Simulation summary

compound & space group & functional & result & experiment \\
\hline
K5Ag3F12 & P-1 & r2SCAN & theoretical density 3.68 g cm⁻³; ΔE vs. competing phases -1 meV atom⁻¹; atomisation energy per atom 3.36 eV atom⁻¹; DOS at E_F 0.18 per eV per atom & - \\
NiFe3O6 & R3 & r2SCAN+U & theoretical density 5.37 g cm⁻³; ΔE vs. competing phases 68 meV atom⁻¹; DOS at E_F 0.27 per eV per atom & - \\
Cu5 Sc1 Se4 & I-4 & r2SCAN+rVV10 & theoretical density 6.05 g cm⁻³; ΔE vs. competing phases 108 meV atom⁻¹; atomisation energy per atom 4.07 eV atom⁻¹ & - \\
VCl2 & P-31c & r2SCAN+U+rVV10 & theoretical density 3.17 g cm⁻³; ΔE vs. competing phases 46 meV atom⁻¹ & VCl2 (P-3m1): density = 3.09 g/cm³ (293 K) \\
double perovskite Ca2FeWO6 & P21/c & r2SCAN+U & theoretical density 5.94 g cm⁻³ & - \\
Na2ZnSnS4 & I-4 & r2SCAN & theoretical density 3.03 g cm⁻³; ΔE vs. competing phases 28 meV atom⁻¹; atomisation energy per atom 3.33 eV atom⁻¹ & - \\
I1 Rh1 Te1 & R3m & r2SCAN+rVV10 & theoretical density 7.11 g cm⁻³; ΔE vs. competing phases 22 meV atom⁻¹; atomisation energy per atom 3.66 eV atom⁻¹ & - \\
K2NiF4-type K2ZnF4 & - & PBE & theoretical density 3.21 g cm⁻³; ΔE vs. competing phases -6 meV atom⁻¹; atomisation energy per atom 3.67 eV atom⁻¹ & - \\
SnTa2O6 & C2/c & r2SCAN & theoretical density 8.20 g cm⁻³; ΔE vs. competing phases -28 meV atom⁻¹; atomisation energy per atom 6.77 eV atom⁻¹ & - \\
CoF4 & P21/c & r2SCAN+U & theoretical density 3.65 g cm⁻³; ΔE vs. competing phases 15 meV atom⁻¹ & - \\
La4IBrCl4 & Cm & r2SCAN+rVV10 & theoretical density 4.66 g cm⁻³; atomisation energy per atom 4.57 eV atom⁻¹ & - \\
Ba1 Ge1 Li2 & Pmmn & r2SCAN+rVV10 & theoretical density 3.76 g cm⁻³; ΔE vs. competing phases -19 meV atom⁻¹; atomisation energy per atom 2.86 eV atom⁻¹; DOS at E_F 0.08 per eV per atom & - \\